DFT results

crystal  space group  case  functional  remark  log₁₀ of the sodium self-diffusion coefficient (or its upper limit) from molecular dynamics with a universal machine-learning potential at 800 K with 2% of Na sites vacant [cm²/s]  log₁₀ Na-ion conductivity (or upper bound) at 800 K with 2% Na vacancies from MD with a universal interatomic potential [S/cm]
Na6 O8 S2  R3m  element: Na, temperature: 800, vacancies: 2  PET-MAD, by classical dynamics  an upper limit  -6.21  -2.17